With HSE06, we obtain for BaAgCuSe2 (Cmme) a calculated minimum vertical band gap of 2.277 eV and a hole conductivity effective mass (directional harmonic mean) of 0.484 m0. With HSE06, we obtain for ordered Hg0.25Mg0.75S0.75Te0.25 (R3m) (with the lattice vectors of HgCd3S3Te) a calculated minimum vertical band gap of 0.885 eV. With HSE06, we obtain for SnO (Pca2_1) (uniaxial strain ε = +1.5% along [100]) a calculated minimum vertical band gap of 2.643 eV, a hole conductivity effective mass (directional harmonic mean) of 0.757 m0 and a median energy of optical excitations of 5.037 eV. Experimentally, unstrained SnO (P4/nmm) has a smallest direct gap of 2.5 eV. With r2SCAN, we obtain for PbGe2Si3N8 (Pm) a calculated minimum vertical band gap of 1.873 eV. Calculations on C32H30O8S2 (P-1) (pressure: 0.5 GPa) with vdW-DF-cx yield a calculated minimum vertical band gap of 0.734 eV. With LDA, we obtain for ordered Si0.5Ge1.5N2O (P1) (under biaxial strain of +4.5% in the (001) plane) a calculated minimum vertical band gap of 2.621 eV. With LAK, we obtain for Rb2SnClBr5 (I4mm) a calculated minimum vertical band gap of 2.260 eV. Calculations on GaVO4 (Cmmm) with DD-RSH-CAM yield a calculated minimum vertical band gap of 2.446 eV.